Simulation summary

Compound & Theory & Remark & Peak energy of the proposed reaction pathway with respect to the adsorbed reactant [eV] \\
\hline
the reaction P2* → 2 P* on Mo(110) & optB88-vdW//rev-vdW-DF2 & the same calculation in rev-vdW-DF2 missed its lab check; no saddle was found on the path & 0.00 \\